- H₂* → 2 H* on Al/Ir-terminated IrAl(110) with 8.8 CH₃ per nm² preadsorbed, lateral cell area: 1.02 nm²: rev-vdW-DF2 (remark: the barrier may be too low, as DFT didn't follow the whole path) transition-state H–H bond length for the bond being broken 1.18 angstrom, ν‡ (magnitude of the imaginary frequency, fixed slab) 656 cm-1, q_Bader(ads) at the TS -0.51 e, zero-point energy contribution to the forward activation barrier 0.03 eV